First-principles data

DFT-LDA predicts that a neutral aluminum-on-hafnium antisite defect in rhombohedral Hf$_{2}$IrAl$_{3}$ (R$\bar{3}$m) (24-atom cell, chemical potentials of the pure elements) has an E$_{f}$ of 1.18 eV.

rev-vdW-DF2 gives orthorhombic Mg$_{3}$Ga (Pmmn) (remark: doubtful) a near-Fermi-level density of states (DOS, window half-width ≈ 0.4 eV) of 0.398 states/eV per atom.